Calculated properties

[HSE06 hybrid DFT] wurtzite AlN with Mg on 16.7% of the cation sites and Ta on 8.33% of the cation sites, stress-free, one quasi-random Al36Mg8Ta4N48 cell: open-circuit longitudinal sound velocity along the c axis = 8.88 km s⁻¹
[LAK on r²SCAN geometries] amorphous oxide with a metal composition of In:Ga:Zn = 5:1:3, In atom (with a share of the trapped electrons; neighbours O at 2.07, 2.22, 2.23, 2.36 and 2.42 Å; nearest metal In at 3.01 Å; 2.06 Å from the defect) at an O vacancy (charge 0; the missing O was bonded to 4 In; nearest metals In at 1.7 Å, In at 1.9 Å, In at 2.1 Å, In at 2.6 Å and Zn at 3.2 Å) (remark: such values missed their lab check, which had only other elements; a learned potential made the glass; it may ionize in a larger cell): ¹¹⁵In NQCC (C_Q) = -277 MHz, electric-field-gradient (EFG) asymmetry η = 0.83
[RPBE-D3//r²SCAN+rVV10] RuCp2 adsorbed on fluorinated monoclinic HfO2(-111), with 18.3 F per nm², adsorbed as the whole molecule, 0.76 per square nanometre (remark: not checked against measurements; the surface is metastable, as it has a lower form): adsorption energy, defined as E(adsorbate/surface) − E(surface) − E(free adsorbate) = -0.46 eV
[HSE06 on r²SCAN geometries] amorphous oxide with a metal composition of In:Ga:Zn = 2:2:1, O atom (bonded to 2 In and 1 Ga at 1.86 to 2.16 Å), quenched structure 2, no defects (remark: such values missed their lab check; a learned potential made the glass): C_Q(¹⁷O) = 4.56 MHz